crystal	symmetry	system	method	remark	result
amorphous In-Ga-Zn oxide (In:Ga:Zn = 1:3:6)	-	O atom (bonded to 3 Ga; 2.90 Å from the defect) at an O vacancy holding two H (charge +2; as one H on metal and a hydroxyl; the missing O was bonded to 1 Ga and 3 Zn; nearest metals Ga at 1.8 Å, Zn at 2.1 Å, Zn at 2.3 Å, Zn at 2.8 Å and Zn at 3.3 Å)	LAK on r²SCAN geometries	such values missed their lab check; a learned potential made the glass; the structure isn't a minimum in HSE06	quadrupole coupling C_Q of ¹⁷O 5.01 MHz
(2×1)-reconstructed Ge(100) surface with each dimer capped by one OH and one H and all OH on the same side of the row	-	band of the Ge-O stretch of OH bonded to Ge (4 modes per cell), A_cell = 1.3 nm²	r²SCAN+rVV10	-	mean length of the stretching bonds 1.806 Å; Cartesian force constant between the bond's two atoms (along the bond) 18.7 eV/Å²
gaseous 2,3-dimethyl-1,3-butadiene (dmbd)	-	C atom (bonded to 3 H and C; one of 2 alike), isolated molecule	PBEsol ΔSCF on r²SCAN+rVV10 geometries	-	core-level C 1s binding energy (from the vacuum level, calibrated to one measured line) 290.63 eV; core-level C 1s binding-energy shift (relative to C bonded to 4 H in gaseous CH4) -0.21 eV
hydroxylated monoclinic ZrO2(-111), with 4.5 bridging OH per nm²	-	reaction MoCl5 → MoCl4* + Cl* at a full inhibitor layer of aniline (bound by aniline + OH* → C6H6N* + H2O; 2.3 per nm²), 1.33 nm² cell, gas at 10 Pa	transition-state theory on optB88-vdW//r²SCAN+rVV10	not checked against measurements; an unconfirmed saddle; other bonds change too; with estimated vibrations	log10 of the rate constant of the reaction from the adsorbed state in s⁻¹ (400 °C) 12.2
Re	P6_3/mmc	interstitial oxygen atom at an I₂-type stacking fault on (0001)	RPBE on r²SCAN geometries	not checked against measurements	segregation energy (on the lowest site in the fault, negative if bound) -0.074 eV
Ir(111), with a quarter layer of O in fcc hollows (2×2)	-	C atom (in C5MoO5; bonded to O, and to 3 Ir of the surface) of reacted Mo(CO)6 (split into C5MoO5 (on Ir and O) and CO (on Ir)), coverage 0.98 per nm²	RPBE ΔSCF on r²SCAN+rVV10 geometries	its lab check passed, but had no case like this; other products may be lower	core-level C 1s binding energy (from the Fermi level, calibrated to one measured line) 285.53 eV
gaseous GeBr2	-	name: dibromogermylene	ωB97M-V//ωB97X-D3(BJ)	-	vertical ionization energy 9.89 eV
Cl-loss channel forming MoBr4⁻ in DEA to gaseous MoClBr4	-	-	CCSD(T)//ωB97X-D3(BJ)	not checked against measurements; some of this molecule's thresholds have a large triples correction	thermochemical threshold energy at 0 K -1.07 eV
isolated Rh adatom at the B-type step (triangular microfacet) on Ru(0001)	-	-	r²SCAN+rVV10	the program warned about an electronic state; the slab's magnetism may be an artefact	energy at the step's foot relative to the terrace -0.692 eV
bare RuAl(110)	-	C atom (in C2H5; bonded to 2 H and C, and to 2 Ru of the surface) of reacted ZnEt2 (split into C2H5Zn (on Ru) and C2H5 (on Ru)), coverage 1.00 per nm²	RPBE ΔSCF on r²SCAN+rVV10 geometries	its lab check passed, but had no case like this; other products may be lower	core-level C 1s binding energy (from the Fermi level, calibrated to one measured line) 284.71 eV
gaseous Hf(SiMe3)(OMe)3	-	name: trimethoxo(trimethylsilyl)hafnium	PBE0-D3(BJ)//ωB97X-D3(BJ)	not checked against measurements	vertical ionization energy 7.51 eV; adiabatic ionization energy 6.82 eV
gas-phase dissociative electron attachment e⁻ + GeCl2(OtBu) → GeCl(OtBu)⁻ + Cl	-	-	PBE0-D3(BJ)//ωB97X-D3(BJ)	not checked against measurements	thermochemical threshold energy at 0 K 1.14 eV
Al(N(CH3)2)3* + TiF4* → Al(N(CH3)2)3F* + TiF3* on the Al-terminated γ-TiAl(110) surface	-	-	RPBE//rev-vdW-DF2	-	activation barrier from the separately adsorbed reactants 1.25 eV
TiN(001)/a-Al2O3/TiN(001) stack with 5.2 extra O atoms per nm²	-	O atom (bonded to 1 Ti at 1.80 Å and 2 Al at 1.88 to 1.96 Å; 1.9 Å into the amorphous Al2O3 from the electrode's outer plane) in a stack	LAK ΔSCF on r²SCAN geometries	atoms' shifts narrowly missed their lab check; one small model of the interface; the stack has a lower, rebuilt form; the oxide's binding energies are probably too high	core-level O 1s binding energy (from the Fermi level, calibrated to one measured line) 529.96 eV
gas-phase ion-pair formation e⁻ + RuMeCl2 → RuMeCl⁺ + Cl⁻ + e⁻	-	-	ωB97M-V//ωB97X-D3(BJ)	not checked against measurements	thermochemical threshold energy at 0 K 8.19 eV
amorphous Al2O3 with 7.2 OH per 100 Å² of surface	-	reaction MoO2Br2 → MoO2Br* + Br* at a full inhibitor layer of acetylacetone (enol) (bound by Hacac + OH* → C5H7O2* + H2O; 3.6 per nm²), less one molecule per cell,, in-plane cell area 1.11 nm², pressure of the gas 10 Pa	transition-state theory on HSE06-D3(BJ)//r²SCAN+rVV10	not checked against measurements; from a constrained structure, not a true saddle; one patch of a glass that a learned potential made; the slab has a lower form; with estimated vibrations	log10 of the rate constant of the reaction from the adsorbed state in s⁻¹ (400 °C) 4.1
gas-to-solid reaction forming one TiSi2(s) from Ti(CH3)Cl3(g) and 2 SiH3CH3(g), with 3 CH4(g) and 3 HCl(g) as by-products	-	-	CCSD(T) with measured sublimation enthalpies and rev-vdW-DF2's formation energy of the solid	-	reaction enthalpy at 298 K -0.06 eV
the reaction MoCl3* → MoCl2* + Cl* on Si-terminated Mo3Si(110)	-	-	RPBE//rev-vdW-DF2	this method puts whole depositions too far uphill	reaction energy (each species adsorbed separately) -0.05 eV
a-HfO2/a-In3GaZn2O8 interface with a nearby oxygen vacancy	-	6.3 Å into the amorphous In3GaZn2O8 from interface 2, total charge +2, reaction: H in the O vacancy + H on a nearby anion → the vacancy + H2	r²SCAN + harmonic transition-state theory	one path at one site in one model; only H's modes are counted, with one too many at the saddle; no tunnelling; not checked against measurements	kinetic isotope effect on the forward rate, hydrogen over deuterium (at 125 °C) 1.9; kinetic isotope effect on the forward rate, hydrogen over deuterium (at 400 °C) 1.3
bare Pt(111) slab	-	reaction RuCpEt(CO)2 → Ru(C5H5)Et(CO)* + CO* (RuCpEt(CO)2 = dicarbonyl(cyclopentadienyl)(ethyl)ruthenium), in-plane cell area 1.07 nm², pressure of the gas 10 Pa	transition-state theory on rev-vdW-DF2//r²SCAN+rVV10	this method missed its lab check on sticking probabilities; its electronic state is in doubt	log10 of the rate constant of the reaction from the adsorbed state in s⁻¹ (250 °C) 9.4
ZrO2 (polar orthorhombic Pca2₁) doped with Sr on 3.12% of the cation sublattice and charge-balanced by vacancies on 1.56% of O sites	-	film orientation (111), biaxial strain -2%, one Zr31SrO63 SQS, switching path: uniform, via Pbcm, oxygen through the cation planes	r²SCAN	not checked against measurements	switching barrier 125.3 meV per formula unit; energy of the reversed state relative to the start, with the dopants left in place -1.1 meV per formula unit; spontaneous polarization (half the charge switched along c) 63.7 μC/cm²
the aqueous conversion of [Ti(C6H4NO2)(OH)3(H2O)] (distorted octahedral, singlet, ligand bound by 1 carboxyl O and 1 ring N) to [Ti(C6H4NO2)(OH)3] (trigonal bipyramidal, singlet, ligand bound by 1 carboxyl O and 1 ring N)	-	balanced by liquid water; ligand, in any protonation state: picolinate	LC-ωPBE-D3(BJ)/SMD//B3LYP-D4 with no outer waters	not checked against measurements	standard Gibbs energy change at 25 °C 2.1 kJ/mol
P42/nmc tetragonal ZrO2, Y on 6.25% of cation sites, compensating O vacancies on 1.56% of O sites	-	εxx = εyy = -1% referred to the polar phase's (111) plane, this phase's own lowest-energy orientation, one SQS realization, Zr30Y2O63	r²SCAN+rVV10	-	effective coordination number of Y 7.7; mean bond length of Y 2.310 Å; effective coordination number of Zr 6.8; mean bond length of Zr 2.156 Å; effective coordination number of O 3.5; mean bond length of O 2.164 Å
gas-phase dissociation SeMe(NCO)⁺ → SeMe + NCO⁺	-	-	ωB97M-V//ωB97X-D3(BJ)	not checked against measurements	dissociation energy at 0 K 5.74 eV